First-principles data

| crystal | case | functional | remark | transition level above valence band of Al0.25Ga0.75N (-1/-2) [eV] |
|---|---|---|---|---|
| nitrogen dangling bond with three Ga neighbours plus an added F atom, near the interface of Si3N4 grown on the polar faces of Al0.25Ga0.75N | 1.0 Å into the Al0.25Ga0.75N from interface 2, the N face, (000-1), of Al0.25Ga0.75N against Si3N4 | r²SCAN | one site in one model; a lower structure may be missing; the passivant doesn't stay bonded at the defect; the defect moves or rebonds away from this site; its depth differs with its charge; the same calculation in HSE06 missed its lab check | 1.58 |